DFT results

When TiPO3N (space group Ama2) is calculated with r2SCAN+D4, the calculated VBM–CBM gap is 1.70 eV.
We ran DD-r2SCANH with spin-orbit coupling on LiIn4F5 (space group I4/m) and found that its calculated VBM–CBM gap is 1.59 eV.